First-principles data

trigonal AlNiCoTa (P3m1), periodic 3/3 multilayer; DFT (r2SCAN); density 10.34 g/cm³; mean distance to the nearest neighbour 2.548 Å; lattice constant a 4.198 Å; lattice constant c 10.28 Å; mean distance from Co to its 8 nearest neighbours 2.569 Å; mean distance from Ni to its 8 nearest neighbours 2.572 Å